First-principles data

formula & symmetry & case & functional & result \\
\hline
Li2 P2 Ti1 & P-3m1 & - & DFT-PBEsol & mean atomic volume 15.0 Å^3/atom \\
Cu1 Sn2 Sr1 & Cmcm & - & DFT-r2SCAN & calculated density 6.33 g cm⁻³; formation energy ΔEcp relative to the most competing phases -11 meV atom⁻¹; cohesive energy of the solid 3.52 eV atom⁻¹; DOS(EF) 0.33 per eV per atom \\
B2 O5 Zn2 & Cm & gap: HSE06, wavelength: 589, thickness: 500 & r2SCAN+rVV10 with independent particles and HSE06's gap & electronic contribution to the relative permittivity at the independent-particle level 2.79 \\
Ba4 O5 & P4mm & - & DFT-PBEsol & formation energy from the elements -2.38 eV atom⁻¹ \\